1. defect chalcopyrite ZnAl2Se4: LAK theoretical minimum direct gap minus fundamental gap with the LAK functional 0.00 eV
2. Mg2GaSbN4 in Pmn21: LAK theoretical minimum direct gap minus fundamental gap with the LAK functional 0.00 eV